Computed values

| compound | space group | case | functional | remark | CBM effective mass [m_e] | experiment |
|---|---|---|---|---|---|---|
| rutile MgF₂ | P4₂/mnm | - | DFT-PBEsol | - | 0.52 | - |
| InI | Cmcm | external pressure of 1 GPa | DFT (LDA) | - | 0.15 | - |
| NaCl-type CaSe | - | +1.5% [001] uniaxial strain | optB88-vdW | doubtful | 0.40 | - |
| cubic BAs | F-43m | under biaxial strain of +3% in the (001) plane, other dimensions fixed | DFT-PBEsol | - | 0.30 | - |
| ordered Cd₀.₅Hg₀.₅S | P-4m2 | - | DFT (LDA) | - | 0.04 | - |
| NaNCO | R3m | external pressure of 7.5 GPa | DFT (r2SCAN) | - | 0.60 | - |
| hexagonal ZnTe | P6₃mc | external pressure of 1.5 GPa | PBEsol+D3(BJ)+SOC | - | 0.08 | ZnTe (F-43m) at ambient pressure: electron mass 0.12 m_e (average weighted mass) |
| Na₃ScIn₂S₆ | C2/m | - | DFT-PBEsol | doubtful | 0.58 | - |